With PBEsol, we obtain for GeSn3O8 [C2/m] a transverse sound velocity vt of the polycrystalline aggregate of 3.780 km s⁻¹ and a Debye temperature derived from elastic moduli of 557.0 K. With SevenNet-l3i5 (machine-learned potential), we obtain for HfZr₂TiN₄ (hafnium zirconium titanium nitride) [#5] a transverse sound velocity vt of the polycrystalline aggregate of 3.888 km s⁻¹ and a Debye temperature derived from elastic moduli of 571.1 K. As measured, Ge (Fd-3m) has a transverse speed of sound of 3.1 km/s (293 K). As measured, Ge (diamond structure, Fd-3m) has a Debye temperature of 370 K (approximate value). With PET-OMAD-S (machine-learned potential), we obtain for germanium-III a transverse sound velocity vt of the polycrystalline aggregate of 2.425 km s⁻¹ and a Debye temperature derived from elastic moduli of 293.7 K. Calculations on Ga2Al3As5 [R3m] with PBEsol yield a transverse sound velocity vt of the polycrystalline aggregate of 3.071 km s⁻¹ and a Debye temperature derived from elastic moduli of 358.5 K. With PBE, we obtain for B₃As₂Sb [#44] a transverse sound velocity vt of the polycrystalline aggregate of 4.431 km s⁻¹ and a Debye temperature derived from elastic moduli of 583.0 K. With PBEsol, we obtain for GeSi₂N₄ [#11] a transverse sound velocity vt of the polycrystalline aggregate of 5.092 km s⁻¹ and a Debye temperature derived from elastic moduli of 759.6 K. With PBEsol, we obtain for BaPd₂P₂ (barium palladium phosphide) [#139] (initial symmetry I4/mmm) a transverse sound velocity vt of the polycrystalline aggregate of 2.632 km s⁻¹ and a Debye temperature derived from elastic moduli of 331.9 K. Calculations on Al₃As₂Sb [#156] with PBE yield a transverse sound velocity vt of the polycrystalline aggregate of 3.037 km s⁻¹ and a Debye temperature derived from elastic moduli of 340.3 K. Experimentally, BP (sphalerite, F-43m) has a Debye temperature of 980 K (approximate). Calculations on wurtzite boron phosphide with PBEsol yield a transverse sound velocity vt of the polycrystalline aggregate of 7.390 km s⁻¹ and a Debye temperature derived from elastic moduli of 1067 K. Calculations on In₂AlN₃ (indium aluminum nitride) [#71] (in the unit cell of Sc₂AlN₃) with PBEsol yield a transverse sound velocity vt of the polycrystalline aggregate of 4.436 km s⁻¹ and a Debye temperature derived from elastic moduli of 675.7 K. Calculations on GeSi₇ [#38] with PBEsol yield a transverse sound velocity vt of the polycrystalline aggregate of 4.697 km s⁻¹ and a Debye temperature derived from elastic moduli of 567.1 K. Calculations on Pb₂ScVO₆ (lead scandium vanadium oxide) [#38] (in the unit cell of Pb₂ScNbO₆) with PBEsol yield a transverse sound velocity vt of the polycrystalline aggregate of 2.034 km s⁻¹ and a Debye temperature derived from elastic moduli of 283.6 K. With r2SCAN, we obtain for In₂AlSb₃ (indium aluminum antimonide) [#20] a transverse sound velocity vt of the polycrystalline aggregate of 2.220 km s⁻¹ and a Debye temperature derived from elastic moduli of 229.1 K. With PBEsol, we obtain for MgInGaO4 [Imma] a transverse sound velocity vt of the polycrystalline aggregate of 3.475 km s⁻¹ and a Debye temperature derived from elastic moduli of 510.6 K. Calculations on NbVW₂ intermetallic [#12] with SevenNet-l3i5 (machine-learned potential) yield a transverse sound velocity vt of the polycrystalline aggregate of 2.039 km s⁻¹ and a Debye temperature derived from elastic moduli of 273.1 K. Experiment gives GaAs (F-43m) a transverse speed of sound of 3.35 km/s (single crystal, 300 K, piezoelectrically active shear mode) and a Debye temperature of 344 K (cubic). With PET-OMat-S (machine-learned potential), we obtain for GaAs (gallium arsenide) a transverse sound velocity vt of the polycrystalline aggregate of 2.758 km s⁻¹ and a Debye temperature derived from elastic moduli of 316.2 K.